First-principles data

Crystal  Symmetry  System  Functional  Result
PtCoO₂  R3̄m, No. 166  neutral platinum vacancy (V_{Pt}), 28-atom supercell  PBE  density of states within about 0.4 eV of the Fermi level 0.375 states/eV per atom; spin polarisation near the Fermi level -11.25 %; largest spin moment on one atom 0.070 μB
TaMoN₂  Pmm2, No. 25  neutral interstitial oxygen atom (Oᵢ), 32-atom supercell  revTPSS  density of states within about 0.4 eV of the Fermi level 0.389 states/eV per atom
Hf₄Zr₃Sn  Pmm2, No. 25  neutral zirconium vacancy (V_{Zr}) (site 3 of 3), 32-atom supercell  PBEsol  density of states within about 0.4 eV of the Fermi level 1.029 states/eV per atom
Cd4TeS3  Pm-3m  -  r²SCAN  density of states within about 0.4 eV of the Fermi level 0.084 states/eV per atom
AgCu  P4/nmm, No. 129  -  LDA  density of states within about 0.4 eV of the Fermi level 0.273 states/eV per atom
LaAc  P4/mmm, No. 123  -  r2SCAN+rVV10  density of states within about 0.4 eV of the Fermi level 1.552 states/eV per atom
InAu₂Bi  P6̄m2, No. 187  -  PBE  density of states within about 0.4 eV of the Fermi level 0.374 states/eV per atom
HfZrSe₃Te  P3m1, No. 156  -  rev-vdW-DF2  density of states within about 0.4 eV of the Fermi level 0.206 states/eV per atom
LaPd₂Sb₂  P4/nmm, No. 129  calcium-on-lanthanum substitution (Ca_{La}), 1 out of 6  LDA  density of states within about 0.4 eV of the Fermi level 0.401 states/eV per atom
HfTi₂N₃  Immm, No. 71  carbon-on-nitrogen substitution (C_{N}) (site 1 of 2), with 6.67% carbon  PBE  density of states within about 0.4 eV of the Fermi level 0.407 states/eV per atom
HfZr₅N₆  P2/m, No. 10  carbon-on-nitrogen substitution (C_{N}) (site 2 of 4), 1 out of 12  r²SCAN  density of states within about 0.4 eV of the Fermi level 0.302 states/eV per atom
GeSi₃C₃Sn  P3m1, No. 156  neutral germanium vacancy (V_{Ge}), 32-atom supercell  GFN1-xTB (tight binding)  density of states within about 0.4 eV of the Fermi level 0.127 states/eV per atom
ZrTiGe₂Si₂  C2, No. 5  -  PBEsol  density of states within about 0.4 eV of the Fermi level 0.347 states/eV per atom
CsAgF₃  I4/mcm, No. 140  -  r²SCAN  density of states within about 0.4 eV of the Fermi level 0.253 states/eV per atom
Cu₄BiAsP₂S₄  Pm, No. 6  -  PBE  density of states within about 0.4 eV of the Fermi level 0.120 states/eV per atom
Re₃MoS₃Se₂Te₃  Cm, No. 8  -  PBE  density of states within about 0.4 eV of the Fermi level 0.378 states/eV per atom